Calculated properties

InSbTe2 (space group R3m)
functional: HSE06
calculated electronic gap between occupied and empty levels: 0.151 eV

Na2PdSe2 (space group Cmc21), Cl at the Se position (ClSe) (site 2 of 2), 12.5% Cl
functional: PBEsol
calculated electronic gap between occupied and empty levels: 0.000 eV

delafossite CuAlO2 (space group R-3m), Bi at the Cu position (BiCu), 1 in 13
functional: r²SCAN
calculated electronic gap between occupied and empty levels: 0.422 eV

PbSe2 (space group I4/mcm), Na at the Pb position (NaPb), 1 in 8
functional: r2SCAN+rVV10
calculated electronic gap between occupied and empty levels: 0.000 eV

Li2GeF6 (space group P42/mnm), Pt at the Li position (PtLi), 1 in 8
functional: vdW-DF-cx
calculated electronic gap between occupied and empty levels: 0.055 eV

stannite Cu2ZnGeS4 (space group I-42m), Te at the Cu position (TeCu), 1 in 8
functional: N12
calculated electronic gap between occupied and empty levels: 0.000 eV

CuFeCl3Br (space group P1), neutral Br vacancy (VBr), 24-atom cell
functional: HSE06
calculated electronic gap between occupied and empty levels: 1.138 eV
net μ_spin per cell: 1 Bohr magnetons
maximum local spin moment: 3.963 Bohr magnetons

In5GaNAs5 (space group P1), neutral As vacancy (VAs) (site 4 of 5), 24-atom cell
functional: PBEsol
calculated electronic gap between occupied and empty levels: 0.000 eV